Calculated properties

## chlorinated (-111) face of monoclinic-phase HfO$_2$ with 2.3 singly coordinated and 6.9 bridging Cl ligands per nm², reaction Cl* + MoF6 → F* + MoF5Cl, 1.31 nm² surface unit cell, gas-phase pressure of 10 Pa
transition-state theory on optB88-vdW//r2SCAN+rVV10 results
remark: r2SCAN+rVV10 missed its lab check on sticking probabilities; includes the strain of a crowded layer; the saddle covers only part of the step
log10 of the net rate per site in s⁻¹ at 150 °C, ignoring competing reactions: -8.4
log10 of the net rate per site in s⁻¹ at 250 °C, ignoring competing reactions: -7.0
log10 of the net rate per site in s⁻¹ at 350 °C, ignoring competing reactions: -6.0
log10 of the net rate per site in s⁻¹ at 450 °C, ignoring competing reactions: -5.3